Simulation summary

a single adatom of Mn at a step of type A (square microfacet) on Re(0001) was studied in transition-state theory on PBEsol with r2SCAN+rVV10's prefactor (remark: the same calculation in r2SCAN+rVV10 missed its lab check on barriers; functionals disagree on its spin; only a scale, as the barrier is under 3 kT), where its per-path rate constant for adatom hopping on the terrace at 25 °C equals 4.1e+11 s⁻¹, its per-path rate constant for adatom hopping on the terrace at 100 °C equals 5.2e+11 s⁻¹, its per-path rate constant for adatom hopping on the terrace at 250 °C equals 7e+11 s⁻¹ and its per-path rate constant for adatom hopping on the terrace at 400 °C equals 8.2e+11 s⁻¹.